Simulation summary

crystal  symmetry  case  functional  remark  result
trigonal Fe2CoNi3  P-3m1  (10-10) surface, 8.5 Å film  r2SCAN meta-GGA  -  computed energy gap 0.00 eV
Zn2Mo3O8  P63mc  Sn substituting for Mo, 1 in 6  HSE06 hybrid DFT  doubtful: the cells may differ in a second way, such as a distortion that only some of them made, so their differences needn't come from the stated change  substitution energy 2.23 eV
trigonal InGa5AsSb5  P3m1  neutral Sb monovacancy (site 5 of 5), 36-atom cell  TM  doubtful: the moment doesn't fit the electron count, so bands are partly filled on this k-mesh  net μ_spin per cell 0.556 Bohr magnetons; maximum local spin moment 0.058 Bohr magnetons
Co5Al  P-62m  (10-10) surface, 3.7 Å film  DFT (PBEsol)  -  specific surface energy 2.91 J/m2
hexagonal Ti3Ir2In3  P-62m  (10-10) surface, 12.6 Å film  DFT (PBEsol)  -  specific surface energy 1.99 J/m2
monoclinic Ba4SiCl4  C2/m  -  r²SCAN+D4  -  computed widest gap in the density of states around EF 0.452 eV; computed ε(lowest unoccupied) − ε(highest occupied) 0.452 eV
monoclinic TiNiSi4  C2/m  neutral Ni-on-Ti antisite defect, 36-atom cell  DFT (PBEsol)  -  density of states N(E) averaged over approximately EF ± 0.4 eV 0.376 states/eV per atom
monoclinic ordered Sr0.2Ca0.8S  C2/m  -  DFT (PBEsol)  without LO-TO splitting  highest phonon wavenumber at q = 0 (without LO–TO splitting) 277 1/cm